{"compound": "gaseous GaBr3(PMe3)", "system": "name: tribromo(trimethylphosphine)gallium", "method": "ωB97M-V//ωB97X-D3(BJ)", "Br 4p AO contribution to the excess-electron MO (optimized anion) [%]": 41, "Ga 4s AO contribution to the excess-electron MO (optimized anion) [%]": 39, "Ga 4p AO contribution to the excess-electron MO (optimized anion) [%]": 13, "rms radius of the anion orbital holding the extra electron after geometry relaxation [Å]": 2.5}
{"compound": "gaseous SF2Br", "system": "name: bromodifluorosulfur", "method": "ωB97M-V//ωB97X-D3(BJ)", "Br 4p AO contribution to the excess-electron MO (optimized anion) [%]": 52, "S 3p AO contribution to the excess-electron MO (optimized anion) [%]": 40, "F 2p AO contribution to the excess-electron MO (optimized anion) [%]": 8, "rms radius of the anion orbital holding the extra electron after geometry relaxation [Å]": 1.9}